First-principles data

Task: estimate the MACE-MPA-0 (machine-learned potential) result for orthorhombic FeCo2Pt [Pmmm].
Answer: atomic volume 12.6 Å³/atom

Q: What does LDA give for N substituting for O (4-fold site) in SrNbO3 [C2/m] (1 in 18)?
A: The substitution energy E_sub is 2.51 eV.

Task: estimate the WC result for monoclinic Cd2Hg3ZnTe6 [Cm] (remark: doubtful: the gap is so narrow that the bands may be inverted).
Answer: mh* (harmonic average over directions) 0.061 m₀

Task: estimate the PET-OMAD-S (machine-learned potential) result for C49 titanium disilicide [Cmcm].
Answer: formation energy -0.67 eV atom⁻¹
Experimentally, TiSi2 (Fddd) has a formation enthalpy of -42.9 kcal/mol (298 K).